Calculated properties

VPbS2 (P63/mmc), -3% biaxial strain in the (11-20) plane | DFT (PBEsol) | volume 18.6 Å³ per atom
PbFe$_{2}$SrO$_{6}$ (P4/mmm), at 2 GPa | DFT-LDA | volume 10.6 Å³ per atom
ordered AlAs$_{0.125}$P$_{0.125}$Sb$_{0.75}$ (Amm2), +3.6% shear strain between [001] and [100] | mBJ | theoretical band gap 1.35 eV
PbSe (P6$_{3}$/mmc) | rVV10 | theoretical smallest direct gap 1.090 eV; vs measured: PbSe (rocksalt, Fm-3m): smallest direct gap 0.29 eV (300 K, direct)
AlGa5As6 (Cm) | DFT (PBE) | lattice constant a 7.057 Å | lattice constant b 12.22 Å | lattice constant c 7.057 Å | density 4.775 g/cm³ | mean distance to the nearest neighbour 2.491 Å | β of the conventional cell 109.5 °
Mg$_{6}$SeTe$_{5}$ (Cmmm), +2.4% biaxial strain in the (001) plane | PBEsol+D3(BJ) | theoretical smallest direct gap 0.438 eV
WPtSe2Te2 (P2/m) | optB88-vdW (remark: without LO-TO splitting) | highest zone-center phonon 208 cm⁻¹
Sn$_{2}$CuAg$_{5}$ (Pm), -1.2% uniaxial strain along [001] | DFT (PBE) | volume 18.6 Å³ per atom
Co$_{2}$Ir$_{2}$P (Ccc2) | DFT (PBE) | largest spin moment on one atom 1.350 μB
Mo$_{3}$C$_{2}$ (P6$_{3}$/mmc) | r2SCAN meta-GGA | volume 12.2 Å³ per atom
ordered Sc$_{0.5}$Ga$_{0.5}$N (R$\bar{3}$m), -1.5% uniaxial strain along [0001] | DFT (PBEsol) | hole mass (harmonic mean over directions) 0.643 m_e
Sn$_{3}$PbO$_{4}$, two-dimensional (2D) nanosheet, +2.4% uniaxial strain along a shortest lattice vector | DFT (PBEsol) (remark: doubtful) | electron affinity 2.19 eV
ordered In$_{0.5}$Ga$_{0.5}$Se (P3m1), -1.5% uniaxial strain along [11-20] | rev-vdW-DF2 | lattice constant a 3.915 Å | lattice constant c 32.94 Å | density 5.255 g/cm³ | mean distance to the nearest neighbour 2.568 Å | shortest distance from In to its first shell of neighbours 2.631 Å | longest distance from In to its first shell of neighbours 2.795 Å
full-Heusler Ga$_{2}$RhLi | r2SCAN meta-GGA | density of states within about 0.2 eV of the Fermi level 0.347 states/eV per atom | mean Fermi velocity 9.012 10⁵ m/s | shear modulus (Hill average) 41.37 GPa | Young's modulus (Hill average) 111.6 GPa | elastic constant C11 139.2 GPa | elastic constant C12 115.6 GPa
ZnSnO$_{2}$ (P3m1) | r2SCAN meta-GGA | formation energy -1.23 eV per atom
Zn$_{3}$STe$_{2}$ (Cm), +3% biaxial strain in the (010) plane | DFT (PBE) | volume 27.1 Å³ per atom
ordered Ge$_{0.5}$Si$_{2.5}$N$_{4}$ (Pm), +2% uniaxial strain along [010], other dimensions held | DFT (PBEsol) | theoretical band gap 3.65 eV
CHfSiO$_{6}$ (P1), +2% biaxial strain in the (100) plane | DFT (PBEsol) | volume 12.1 Å³ per atom
fluorite-type Sn$_{2}$Pt | DFT-LDA | bulk modulus 119 GPa
ordered PdNiGe$_{0.5}$Si$_{1.5}$ (Pm), +3% biaxial strain in the (001) plane | PET-OMat-S (machine-learned potential) | volume 14.4 Å³ per atom
Ni$_{3}$Pd (Cmmm), -3.6% biaxial strain in the (100) plane | DFT (PBEsol) | density of states within about 0.2 eV of the Fermi level 1.569 states/eV per atom | spin polarisation near the Fermi level -74.71 % | largest spin moment on one atom 0.707 μB | energy relative to the unstrained cell 37.00 meV/atom | mean in-plane stress, positive in tension -13.94 GPa
Al$_{2}$NiTa (I$\bar{4}$m2), +3% uniaxial strain along [110] | EAM (force field) (remark: doubtful: it relaxed to a cell whose proportions differ from the given one's by over 8%) | volume 15.3 Å³ per atom
Al$_{3}$CoIr$_{2}$ (C2/m), +2.4% uniaxial strain along [010] | r2SCAN meta-GGA (remark: doubtful) | density of states within about 0.4 eV of the Fermi level 0.271 states/eV per atom | spin polarisation near the Fermi level 43.52 %
Ti$_{2}$HfN$_{3}$ (P$\bar{3}$m1), +0.8% biaxial strain in the (11-20) plane | DFT (PBEsol) | lattice constant a 3.075 Å | lattice constant c 7.475 Å | density 8.637 g/cm³ | mean distance to the nearest neighbour 2.146 Å | shortest distance from Hf to its first shell of neighbours 2.203 Å | longest distance from Hf to its first shell of neighbours 2.213 Å
Hf$_{2}$Ba$_{2}$P$_{3}$Br$_{3}$ (P$\bar{6}$m2) | DFT (PBEsol) | formation energy -1.26 eV per atom
ordered W$_{0.5}$Mo$_{0.5}$Se$_{2}$, two-dimensional (2D) nanosheet, +1% biaxial strain in its plane | DFT-LDA | ionization energy 5.38 eV
Al$_{2}$BiLaO$_{6}$ (P4/mmm) | HSE06 hybrid DFT | theoretical band gap 4.44 eV
AlCuNi (P3m1) | EAM (force field) (remark: doubtful: it relaxed to a cell whose proportions differ from the given one's by over 8%) | shear modulus (Hill average) 24.63 GPa | Young's modulus (Hill average) 65.83 GPa | elastic constant C11 109.5 GPa | elastic constant C12 48.88 GPa | elastic constant C13 39.05 GPa | elastic constant C33 131.1 GPa
HfSi5N8 (I-4), -1.6% uniaxial strain along [001] | PET-MAD-S 1.6 (machine-learned potential) | energy relative to the unstrained cell 1.402 meV/atom | uniaxial stress, positive in tension -2.557 GPa
ordered Mg$_{0.5}$Cd$_{0.5}$Ga$_{2}$O$_{4}$ (F$\bar{4}$3m), +2% biaxial strain in the (001) plane, other dimensions held | DFT (PBE) | mean distance to the nearest neighbour 2.049 Å | shortest distance from Mg to its first shell of neighbours 2.074 Å | longest distance from Mg to its first shell of neighbours 2.074 Å
Ti$_{3}$NbSi$_{3}$Ge (Pm) | DFT (PBE) (remark: doubtful: it includes the strain energy of another functional's geometry) | formation energy -0.45 eV per atom
wurtzite Si$_{0.5}$Ge$_{0.5}$, -4.5% uniaxial strain along [11-20], other dimensions held | mBJ | theoretical smallest direct gap 1.000 eV